PBEsol on HSE06 geometries gives a substitutional technetium impurity at the silicon site in β-trisilicon tetranitride (charge +2, spin 1/2, about Cs symmetry, nucleus: N with 2 Si at 1.79 Å and 1 Tc at 1.85 Å, 1.85 Å from the atom with the most spin) a ¹⁴N isotropic hyperfine coupling constant of 2.98 MHz, a ¹⁴N dipolar HFCC A_dip (A∥ = A_iso + 2A_dip) of 9.55 MHz, a C_Q(¹⁴N) of -1.17 MHz and a N↑ − N↓ in the atom's Voronoi cell of 0.185 electrons.
rev-vdW-DF2 gives the band of the Al-O stretch of OH bonded to two Al and Hf (mixed with the motion of the slab's own bonds; antisymmetric Al-O stretch of OH bonded to two Al; the lower in wavenumber of 2 such; one mode per cell) at the reacting site before the step O-H* + (O)2HfCl2* → (O)3HfCl* + HCl (earlier: HfCl4 binds at O-H and loses Cl as HCl, then the grafted group loses Cl as HCl to another O-H) on hydroxylated α-Al2O3(0001) slab bearing 15.3 bridging OH per square nanometer of surface (cell covering 1.4 square nanometres) (remark: such values missed their lab check in r2SCAN+rVV10; less sure, as it couples to atoms that were held) a band position (harmonic approximation) of 588 cm-1.
r²SCAN+rVV10 gives a 2-atom Pd cluster on α-cristobalite SiO2(101) with 4.9 F per nm² (lowest heaped or upright form) a min. d(Pd–Pd), intracluster of 2.44 Å, a d_min(O_surf) of 2.46 Å, a cluster net charge from Bader analysis of 0.08 e, a cluster-projected net spin moment, Hirshfeld scheme of 1.8 μ_B and an adhesion energy relative to the free cluster frozen in its supported geometry (positive = bound) of 0.66 eV.
optB88-vdW//rev-vdW-DF2 gives Rh(cod)Cp adsorbed on Rh(211) precovered with 7.9 NH per nm² (1.78 nm² cell, cod: 1,5-cyclooctadiene) (remark: the same calculation in rev-vdW-DF2 missed its lab check on clean surfaces) a formation energy (against Rh(cod)Cp(g)) of -1.24 eV.
DD-PBE0 on HSE06 geometries gives Al on In's site next to Mo on In's site in bixbyite In2O3 (Ia-3) (charge +1, spin 1, on the In site with 6 O at a mean 2.18 Å and the In site with 6 O at a mean 2.19 Å, about C1 symmetry, nucleus: Mo with 6 O at 2.01 to 2.17 Å, part of the defect and with the most spin) (remark: transition-metal guests' couplings missed their lab check; the orbital term is left out, and may be large) a ⁹⁵Mo Fermi-contact hyperfine constant of 85.5 MHz and an anisotropic ⁹⁵Mo hyperfine constant b (A∥ = a + 2b) of -10.4 MHz.
HSE06 gives P on Si's site near the interface of nitrided SiO2 on the polar faces of 4H-SiC (depth 3.3 Å into 4H-SiC measured from interface 1, the (0001) Si face of 4H-SiC facing nitrided SiO2) (remark: one site in one model; one charge is only metastable; this method missed its lab check) an E(+1/0) − E_V in terms of the 4H-SiC valence band edge of 3.17 eV.
r²SCAN+rVV10 gives the reaction CH3* + H* → CH4(g) (recombinative desorption) at facing atoms of two dimer rows (Si-CH3 and Si-H) on otherwise saturated H/Si(001)-(2×1) surface (calculated in a cell of 2.36 square nanometers) (remark: its k-points omit Γ, so the gap may be too wide) a slab LUMO energy relative to vacuum after the reaction step (any gaseous product removed) of -3.91 eV.
rev-vdW-DF2 with HSE06 band edges predicts that a substitutional boron impurity at the strontium site in Aurivillius-phase SBT (Cmc21, no. 36) (chemical potentials referenced to the elemental phases) (remark: not checked against measurements) has a defect formation energy with E_F halfway between the VBM and CBM of 2.85 eV and a q minimizing the formation energy E_f(q) at E_F = E_g/2 above the VBM of 1 e.